DFT results

With LDA, we obtain for platinum incorporated on the indium sublattice in h-YInO₃ (substitution level 1/6) (remark: doubtful: it includes the strain energy of another functional's geometry) a substitution energy E_sub of 4.43 eV.

With TPSS, we obtain for ruthenium incorporated on the scandium sublattice in Sc₄C₃ (space group I4̄3d, #220) (substitution level 1/16) (remark: doubtful: it includes the strain energy of another functional's geometry) a substitution energy E_sub of 2.52 eV.

Calculations on iridium incorporated on the nickel sublattice (site 1 of 2) in La₄Ni₃O₈ (space group Fmmm, #69) (substitution level 1/6) with r2SCAN (remark: doubtful: the cells may be in different spin or electronic states, so their differences needn't come from the stated change) yield a substitution energy E_sub of 0.56 eV.

Calculations on gold incorporated on the tin sublattice in SnZnCrSe₄ (space group Imma, #74) (substitution level 1/4) with PBEsol yield a substitution energy E_sub of 1.15 eV.

Calculations on tin incorporated on the cadmium sublattice (6-fold site) in Au₃Cd₅ (space group C2/c, #15) (substitution level 1/20) with PET-OMat-S (machine-learned potential) yield a substitution energy E_sub of 0.37 eV.

Calculations on phosphorus incorporated on the selenium sublattice (site 3 of 3) in Sc₆BSe₅ (space group C2/m, #12) (substitution level 1/15) with LDA (remark: doubtful: it includes the strain energy of another functional's geometry) yield a substitution energy E_sub of 0.39 eV.

Calculations on cobalt incorporated on the vanadium sublattice in D022 VAl₃ (substitution level 1/9) with HSE06 yield a substitution energy E_sub of 1.67 eV.

With r2SCAN, we obtain for cobalt incorporated on the nickel sublattice (next to 4 Fe and 8 Ni) in Fe₄Pt₄Ni₅ (space group P1̄, #2) (substitution level 1/10) (remark: doubtful: it includes the strain energy of another functional's geometry) a substitution energy E_sub of 0.08 eV.